According to transition-state theory on HSE06-D3(BJ)//r²SCAN+rVV10, the reaction O-H* + Hf(OtBu)4 → O-Hf(OtBu)3* + tBuOH (Hf(OtBu)4 = tetrakis(tert-butoxo)hafnium) at a full inhibitor layer of (dimethylamino)trimethylsilane (bound by SiMe3(NMe2) + H* → SiC3H9* + C2H7N; 2.5 per nm²) on amorphous HfO2 with 6.7 OH per nm² (1.19 nm² cell, gas at 10 Pa) (remark: not checked against measurements; a surface atom is drawn up, over an unknown barrier; an unconfirmed saddle; crowded by its periodic images; one patch of a glass that a learned potential made; the top may be a constrained point on the way into the layer; with estimated vibrations) has a log10 of the net rate per site in s⁻¹ at 150 °C, for this reaction in the absence of competing ones of -12.8, a log10 of the net rate per site in s⁻¹ at 250 °C, for this reaction in the absence of competing ones of -11.7 and a log10 of the net rate per site in s⁻¹ at 350 °C, for this reaction in the absence of competing ones of -10.8. According to RPBE//r²SCAN+rVV10, an inhibitor layer of benzenethiol (bound by PhSH → C6H5S* + ½ H2) on clean Ru(0001) (cell footprint 1.57 nm²) (remark: r2SCAN+rVV10 missed its lab check on layers' densities and losses) has a stepwise reaction energy per added molecule for a coverage increase from 0 to 0.6 molecules/nm² of -1.99 eV.